DFT results

bare GaAs(110), F atom (in F3S, which has no bond to the surface; bonded to S; F-S 1.53 Å) of reacted SF6 (split into F3S (with no bond to the surface) and 3 × F (on Ga)), coverage 0.74 per nm² by PBEsol ΔSCF on r2SCAN+rVV10 geometries (remark: its lab check passed, but had no case like this; other products may be lower; less sure, as electrons probably drifted into a level that the hole pulls down; a charge-transfer final state, so the main line may lie higher) → F 1s core-level binding energy (CLBE, from the surface's pre-adsorption vacuum level, aligned to one measured peak) 693.12 eV
Si(100)-(2×1) with every dimer capped by one OH and one H, the OH groups aligned on one side of the row, F atom (bonded to Si; one of 2 alike) of intact adsorbed SiF2, adsorbed at a surface density of 0.85 × 10¹⁴ per cm² by PBEsol ΔSCF on r2SCAN+rVV10 geometries (remark: its lab check passed, but had no case like this; the surface is metastable, as it has a lower form; at best metastable, as a reacted form is lower) → F 1s core-level binding energy (CLBE, from the surface's pre-adsorption vacuum level, aligned to one measured peak) 689.77 eV
bare MgO(100) surface, F atom (bonded to Mo; one of 2 alike) of intact adsorbed MoF6, adsorbed at a surface density of 0.71 × 10¹⁴ per cm² by r2SCAN ΔSCF on r2SCAN+rVV10 geometries (remark: its lab check passed, but had no case like this; a bond of the surface opens; less sure, as electrons probably drifted into a level that the hole pulls down) → F 1s core-level binding energy (CLBE, from the surface's pre-adsorption vacuum level, aligned to one measured peak) 689.20 eV
(0001)-oriented AlN with three-quarters of a monolayer of fluorine atoms, referenced to the topmost aluminum layer, surface F atom (bonded to H and Al; level with the adsorbate-free surface's top heavy atom) beside intact adsorbed HF, adsorbed at a surface density of 1.00 × 10¹⁴ per cm² by HSE06 ΔSCF on r2SCAN+rVV10 geometries (remark: its lab check passed, but had no case like this; the slab has an unscreened polarization field; partly dissociated, with a bond stretched by over 18%; the slab's own field lowers the top's lines by roughly 0.55 eV against the substrate's; a bond of the surface opens) → F 1s core-level binding energy (CLBE, from the surface's pre-adsorption vacuum level, aligned to one measured peak) 693.07 eV
bare anatase TiO2(101), F atom (bonded to C; one of 3 alike) of intact adsorbed CF3COOH, coverage 0.86 per nm² by HSE06 ΔSCF on r2SCAN+rVV10 geometries (remark: its lab check passed, but had no case like this) → F 1s core-level binding energy (CLBE, from the surface's pre-adsorption vacuum level, aligned to one measured peak) 693.77 eV
Ru(0001)-p(2×2)-O (θ = 1/4, hcp sites), F atom (in F5W; bonded to W; F-W 1.87 Å) of the adsorbed product of the step WF6 → WF5* + F*, adsorbed at a surface density of 0.99 × 10¹⁴ per cm² by PBEsol ΔSCF on r2SCAN+rVV10 geometries (remark: its lab check passed, but had no case like this; the product may have lower forms) → binding energy of the F 1s photoemission line (zero at the Fermi level, calibrated using one measured line) 684.15 eV
F-terminated m-HfO<sub>2</sub>(-111) (18.3 F nm⁻²), surface F atom (bonded to 2 Hf; 3.0 Å below the adsorbate-free surface's top heavy atom) beside intact adsorbed ZrCp(NMe2)3, adsorbed at a surface density of 0.76 × 10¹⁴ per cm² by HSE06 ΔSCF on r2SCAN+rVV10 geometries (remark: its lab check passed, but had no case like this; the surface is metastable, as it has a lower form; partly dissociated, with a bond stretched by over 18%; a bond of the surface opens) → F 1s core-level binding energy (CLBE, from the surface's pre-adsorption vacuum level, aligned to one measured peak) 693.39 eV
bilayer of a-Al<sub>2</sub>O<sub>3</sub> on top of a-InGaZnO<sub>4</sub>, added F atom (bonded to 1 Al at 1.76 Å and 1 In at 2.28 Å with an angle of 134°; 0.4 Å into the amorphous Al2O3 from the interface) at an O vacancy with added H and F (charge +2; 0.1 Å into the amorphous Al2O3 from the interface) in a stack by r2SCAN ΔSCF on HSE06 geometries (remark: atoms' shifts narrowly missed their lab check; one small model of the interface; includes a wider rearrangement of the stack) → core-level F 1s binding energy (on a scale that puts the mean O 1s line of the amorphous Al2O3 at 531 eV, calibrated to one measured line of each element) 686.79 eV